Calculated properties

Mo(CO)6 on the clean Ta-terminated (0001) surface of θ-TaN, not dissociated, surface concentration 1.12E14 cm-2 by rev-vdW-DF2 (remark: partly dissociated, with a bond stretched by over 18%; the surface is metastable, as it has a lower form; at best metastable, as a reacted form is lower in r2SCAN+rVV10) -> minimum Mo-Ta distance between adsorbate Mo and surface Ta 2.70 Å